Simulation summary

## HfPtSe3Te (Cm), sheet, 1 layer
vdW-DF2 results
remark: doubtful
WF: 4.91 eV

## Co1 Mn2 Ni1 (No. 119), (100) surface, 7.0 Å film
r2SCAN results
remark: doubtful
surface energy γ: 1.76 J m-2